Task: estimate the HISS result for Heusler GdInPd2(110) surface (9.5 Å thick) (remark: doubtful: it includes the strain energy of another functional's geometry).
Answer: surface energy 0.91 J/m2

Q: What does HSE06 give for PV3(100) surface in I-4 (11.6 Å thick) (remark: doubtful: it includes the strain energy of another functional's geometry)?
A: The surface energy is 2.67 J/m2.

Task: estimate the PBEsol result for triclinic S2SbTl(001) surface (11.2 Å thick).
Answer: surface energy 0.19 J/m2

Q: What does r2SCAN+SOC give for HfScZn2(110) surface in Fm-3m (9.3 Å thick) (remark: doubtful: it includes the strain energy of another functional's geometry)?
A: The surface energy is 1.64 J/m2.

Q: What does r2SCAN+SOC give for AgGaSr2(010) surface in Amm2 (4.5 Å thick) (remark: doubtful: it includes the strain energy of another functional's geometry)?
A: The surface energy is 0.57 J/m2.

Task: estimate the HSE06 result for C2Sc4SeSn(11-20) surface in P-6m2 (3.4 Å thick) (remark: doubtful: it includes the strain energy of another functional's geometry).
Answer: surface energy 1.17 J/m2

Task: estimate the r2SCAN+rVV10 result for AuNiSn4(001) surface in P21/c (6.6 Å thick).
Answer: surface energy 0.57 J/m2

Q: What does r²SCAN give for N3ScW(010) surface in P21/m (3.5 Å thick)?
A: The surface energy is 1.29 J/m2.

Task: estimate the PBEsol result for BiGaPd2Ti2(110) surface in I-42d (8.6 Å thick).
Answer: surface energy 1.58 J/m2

Task: estimate the r2SCAN+SOC result for CdS2Sn(10-10) surface in P63mc (14.1 Å thick) (remark: doubtful: it includes the strain energy of another functional's geometry).
Answer: surface energy 0.13 J/m2

Q: What does PET-OMat-S (machine-learned potential) give for Heusler Cu2InY(110) surface in Fm-3m (4.6 Å thick)?
A: The surface energy is 1.08 J/m2.

Q: What does r²SCAN give for Al2GaHf3NiPd2(010) surface in Amm2 (18.2 Å thick)?
A: The surface energy is 2.15 J/m2.

Task: estimate the HSE06 result for ordered MgSe0.5Te0.5(11-20) surface in R-3m (8.0 Å thick).
Answer: surface energy 0.51 J/m2

Task: estimate the PBEsol result for AuCa2Pt(010) surface in Amm2 (5.8 Å thick).
Answer: surface energy 1.01 J/m2

Q: What does PBEsol give for MoTi5(001) surface in P-1 (13.2 Å thick)?
A: The surface energy is 1.95 J/m2.

Task: estimate the r²SCAN result for AsIrZr(10-10) surface in P-62m (22.7 Å thick) (remark: doubtful: it includes the strain energy of another functional's geometry).
Answer: surface energy 1.71 J/m2